Formula & Symmetry & System & Functional & Result & measured \\
\hline
MnAlO$_3$ & P$\bar{1}$ & (001)-plane biaxial strain: +2.4% & PBE & lattice parameter a 4.928 angstrom; lattice parameter b 5.065 angstrom; c 5.154 angstrom; crystallographic density D$_x$ 4.333 g/cm3; average nearest-neighbor distance ⟨d$_{NN}$⟩ 1.895 angstrom; minimum first-shell distance around Mn 1.887 angstrom & - \\
NbNi$_4$ & I4/m & - & PBEsol & lattice parameter a 5.729 angstrom; c 3.539 angstrom; crystallographic density D$_x$ 9.367 g/cm3; average nearest-neighbor distance ⟨d$_{NN}$⟩ 2.492 angstrom & - \\
Mg$_3$Cd$_4$HgSe$_8$ & Pm & - & LDA & lattice parameter a 7.307 angstrom; lattice parameter b 4.243 angstrom; c 13.78 angstrom; crystallographic density D$_x$ 5.265 g/cm3; average nearest-neighbor distance ⟨d$_{NN}$⟩ 2.572 angstrom; cell angle beta (conventional cell) 90.02 degrees & - \\
NiCO$_3$ & R$\bar{3}$c & FM ordering & PBE & lattice parameter a 4.635 angstrom; c 14.86 angstrom; crystallographic density D$_x$ 4.277 g/cm3; average nearest-neighbor distance ⟨d$_{NN}$⟩ 1.454 angstrom & NiCO3 (calcite type, R-3c): a = 4.598, c = 14.723 Å (299 K, X-ray diffraction); NiCO3 (gaspeite, R-3c): density = 4.388 g/cm³ \\
LaFeIn$_4$ & Pmma & - & PBE & lattice parameter a 8.492 angstrom; lattice parameter b 4.401 angstrom; c 7.553 angstrom & - \\
Re1 S4 V1 & - & atomically thin sheet, uniaxial ε = +4.5% along the shortest lattice translation & PBE & lattice parameter a 3.268 angstrom; lattice parameter b 5.371 angstrom; average nearest-neighbor distance ⟨d$_{NN}$⟩ 2.352 angstrom; distance between the outermost atomic planes 3.030 angstrom; minimum first-shell distance around S 2.342 angstrom; maximum distance from S to its first-shell neighbors 2.405 angstrom & - \\
V4Co11Si5 & R-3m & - & PBE & lattice parameter a 3.997 angstrom; c 48.94 angstrom & - \\
B1 LiCl & - & - & r2SCAN & lattice parameter a 5.091 angstrom; crystallographic density D$_x$ 2.134 g/cm3; average nearest-neighbor distance ⟨d$_{NN}$⟩ 2.546 angstrom; minimum first-shell distance around Li 2.546 angstrom; maximum distance from Li to its first-shell neighbors 2.546 angstrom & a = 5.15 Å (rock salt), density = 2.07 g/cm³ (cubic, 298 K) \\